GaInNSb in Cm, No. 8; PET-MAD-S 1.6 (machine-learned potential); formation energy 0.3 eV atom⁻¹
MnRu in Pm3̄m, No. 221; PET-OMat-S (machine-learned potential); formation energy 0.0 eV atom⁻¹
N₃NbTaTi in P3m1, No. 156; GGA-PBEsol; formation energy -1.4 eV atom⁻¹
In3GaAl2P6 in P3m1; PET-OMAD-S (machine-learned potential); formation energy -0.3 eV atom⁻¹
ordered Sr₀.₅Ca₀.₅F₂ in P4/mmm, No. 123; GGA-PBE; formation energy -3.9 eV atom⁻¹
Ga₅N₆Y in P3̄m1, No. 164; DFT-LDA; formation energy -0.6 eV atom⁻¹
Nb₂S₅ in C2/m, No. 12; SevenNet-l3i5 (machine-learned potential); formation energy -0.6 eV atom⁻¹
ordered Mg₀.₅Cd₀.₅O in P4/mmm, No. 123; rev-vdW-DF2; formation energy -1.7 eV atom⁻¹
delafossite copper indium oxide; r²SCAN; formation energy -1.3 eV atom⁻¹
Al₅InN₃P₃ in P3m1, No. 156; GGA-PBE; formation energy -0.5 eV atom⁻¹
GePb3C6 in Cm; RPBE (remark: doubtful: it includes the strain energy of another functional's geometry); formation energy 1.0 eV atom⁻¹
h-HfPRu; GGA-PBEsol; formation energy -1.1 eV atom⁻¹
ordered Sn₀.₅Ge₀.₅Se in Cm, No. 8; GGA-PBE; formation energy -0.3 eV atom⁻¹
double perovskite Ba₂LiO₆Re; GGA-PBEsol; formation energy -2.5 eV atom⁻¹
AlN₂Y in R3̄m, No. 166; PET-MAD-S 1.6+D3(BJ) (machine-learned potential); formation energy -1.6 eV atom⁻¹
Cd₂HgS₂Se in P3m1, No. 156; PET-OMAD-S (machine-learned potential); formation energy -0.5 eV atom⁻¹
NbNi₅Ta₂Ti₂ in P4/mmm, No. 123; GGA-PBEsol; formation energy -0.2 eV atom⁻¹
CrZnSSe in Cm; DFT-LDA (remark: not the ground state; doubtful: it includes the strain energy of another functional's geometry); formation energy -0.4 eV atom⁻¹
GeHgIr₄Mn₂ in R3̄m, No. 166; GGA-PBE; formation energy 0.0 eV atom⁻¹
Co₂Ni₂Si₃V in Pm, No. 6; revPBE (remark: doubtful: it includes the strain energy of another functional's geometry); formation energy -0.4 eV atom⁻¹
F₇KMn₂Na₂ in I4/mmm, No. 139; PBE+U; formation energy -2.9 eV atom⁻¹
ordered Hf₀.₃₇₅Zr₀.₆₂₅N in P3m1, No. 156; MACE-MPA-0 (machine-learned potential); formation energy -1.7 eV atom⁻¹
AlO₆ScY₂ in P6̄m2, No. 187; GGA-PBEsol (remark: doubtful: it includes the strain energy of another functional's geometry); formation energy -3.5 eV atom⁻¹
TaNb2C3 in P-6m2; GGA-PBEsol; formation energy -0.4 eV atom⁻¹
Ga₃O₆Sb in R3, No. 146; GGA-PBEsol; formation energy -1.7 eV atom⁻¹
barium titanium selenide (BaTiSe₃) in Amm2, No. 38; WC; formation energy -1.5 eV atom⁻¹
AlAs₂In₂P in I4̄m2, No. 119; DFT-LDA; formation energy -0.3 eV atom⁻¹
NbO₈Ti₃ in P6₃mc, No. 186; LAK (remark: doubtful: it includes the strain energy of another functional's geometry); formation energy -3.1 eV atom⁻¹
alpha-quartz germanium(IV) oxide; GGA-PBE; formation energy -1.6 eV atom⁻¹ [experimental value: formation enthalpy -537.6 kJ/mol (hexagonal)]
KLaO₆Zr₂ in I4̄2m, No. 121; vdW-DF-cx (remark: doubtful: it includes the strain energy of another functional's geometry); formation energy -3.5 eV atom⁻¹
rock-salt SiC in Fm-3m; PET-MAD-S 1.6 (machine-learned potential); formation energy 0.5 eV atom⁻¹ [experimental value: SiC (phase not stated): formation enthalpy -0.325 eV/atom (298 K)]
spinel Fe₂GeO₄, FM state; GGA-PBEsol; formation energy -1.3 eV atom⁻¹